Calculated properties

At the r2SCAN level, LaIr2P2 (P4/nmm) shows a ΔH_f of -1.14 eV per atom.
According to r2SCANh, La3YN2Te3 (Cm) has a ΔH_f of -1.93 eV per atom.
At the r2SCAN level, Ba2ZnWO6 (R-3m) shows a ΔH_f of -2.68 eV per atom.
According to r2SCAN+U, SrSmFeO4 (Aem2) has a ΔH_f of -2.90 eV per atom.